Within PBEsol+D3(BJ), lithium at the zinc position (site 4 of 8) in ordered ZnS0.875Se0.125 (P3m1) (with 4.17% lithium) is found to have a computed largest energy gap near the Fermi level of 2.073 eV and a computed E_gap (HOMO-LUMO) of 0.000 eV. Within PET-OMat-S (machine-learned potential), Zn3InSe3S (P4/mmm) is found to have an E_f of -0.41 eV/atom. Within PET-MAD-S 1.6+D3(BJ) (machine-learned potential), ordered In0.5Ga0.5S (P63mc) is found to have a VRH shear modulus G of 19.66 GPa, a VRH Young's modulus of 49.64 GPa, a second-order elastic constant C11 of 93.58 GPa, a second-order elastic constant C12 of 30.98 GPa, a second-order elastic constant C13 of 12.92 GPa and a second-order elastic constant C33 of 42.51 GPa. Within PBEsol, a neutral indium-on-gallium antisite (site 3 of 5) in Ga5InAs6 (P3m1) (36 atoms per supercell, pure elements as reference) (remark: doubtful) is found to have an energy of formation of 0.27 eV.